DFT results

## tetragonal Ta$_5$Cu$_4$Ge$_4$(101) slab (I4/m), 6.9 Å film
PBEsol results
work function: 4.37 eV

## tetragonal HfPd$_2$Au(110) slab (P4/mmm), 9.7 Å film
BLYP results
work function: 4.20 eV

## monoclinic Nb$_5$In$_2$(100) slab (C2/m), 9.9 Å film
HSE06 results
work function: 3.69 eV

## Ir$_2$CoNi, thin film exposing the (100) face, about 7 Å thick, with Ru for the outermost Co
r2SCAN results
remark: doubtful
work function: 5.19 eV

## monoclinic TaV$_2$N(001) slab (C2/m), 5.6 Å film
PBEsol results
work function: 3.62 eV

## TaRu$_3$Ge$_2$, thin film exposing the (101) face, about 11 Å thick (on the ordered crystal's own axes)
r2SCAN results
work function: 4.60 eV

## tetragonal LaZn$_3$Si(100) slab (I4mm), 8.3 Å film
HSE06 results
work function: 3.69 eV

## half-Heusler ZrPdGe(110) slab, 10.8 Å film
LDA results
work function: 4.28 eV

## trigonal Ca$_3$Zn$_2$Ga(10$\bar{1}$0) slab (P$\bar{3}$m1), 13.3 Å film
r2SCAN results
work function: 3.12 eV

## Co2WSi2 (I4/mmm), (100) surface, 7.0 Å film
r2SCAN-L results
work function: 4.93 eV

## hexagonal Nb$_4$GeC$_2$Sb(11$\bar{2}$0) slab (P$\bar{6}$m2), 6.5 Å film
HSE06 results
work function: 4.05 eV

## CaZnSn, thin film exposing the (001) face, about 8 Å thick (on the ordered crystal's own axes)
HSE06 results
remark: doubtful: this k-mesh is coarse for a metal
work function: 2.59 eV

## hexagonal Zr$_2$NiP$_2$(10$\bar{1}$0) slab (P6$_3$/mmc), 6.5 Å film
HSE06 results
work function: 3.90 eV

## NbRu2RhAl2 (P4mm), (110) surface, 4.3 Å film
HSE06 results
work function: 4.50 eV

## ZrTa3Ga2 (Fmm2), (110) surface, 4.5 Å film
HISS results
work function: 4.01 eV

## Ta$_2$S, P at the S position (P$_{\mathrm{S}}$) in a sheet, 1 in 8
PBEsol results
remark: doubtful
work function: 4.09 eV